Calculations on a V_Fe× center in a sheet of Pd₂FeO₆ (36-atom supercell, referenced to the pure elements) with GGA-PBEsol yield an E_f of 6.71 eV.

With GGA-PBEsol, we obtain for an ultrathin sheet of Pt₂Nb₂Se₃STe₄ (remark: doubtful: the cells may differ in a second way, such as a distortion that only some of them made, so their differences needn't come from the stated change) an electronic density of states near the Fermi level (within about 0.4 eV) of 0.489 states/eV per atom.

With GGA-PBEsol, we obtain for a Zn_Al center in AlCo₄La in #187 (substitution level 1/6) an electronic density of states near the Fermi level (within about 0.4 eV) of 1.183 states/eV per atom, a spin polarization around the Fermi energy of -54.83 %, a total spin magnetic moment of the cell of 24.08 μ_B and a maximum site-projected spin moment of 1.397 μ_B.

With GGA-PBEsol, we obtain for Cd₂Pb₂S₃Te in #8 an aggregate shear-wave velocity V_S of 1.601 km s⁻¹ and an elastic-constant Debye temperature T_D of 183.9 K.

With AM05, we obtain for a Bi_S center in KCs₃S₂ in #115 (substitution level 1/8) (remark: doubtful: differences from other cells or methods may come from unequal k-meshes, smearings or other settings) a maximum site-projected spin moment of 0.348 μ_B.

With r2SCAN meta-GGA, we obtain for an Al_Ge center in Hf₃GeCN in #164 (substitution level 1/6) a substitution energy of 0.18 eV.

Calculations on Lu substituting for Ba in Ba3W2O9 in R-3c (1 in 6) with HSE06 hybrid DFT (remark: doubtful: the result may have an error that comes from the set-up or the analysis) yield an average distance from the dopant site to its 12 nearest neighbors of 2.808 Å.

With GGA-PBEsol, we obtain for a (11-20)-oriented film of Al₂CoTi (approximately 8 Å thick, indexed in the ordered unit cell, with Ga on the outermost Al sites) a total magnetic moment per atom of 0.30 Bohr magnetons per atom.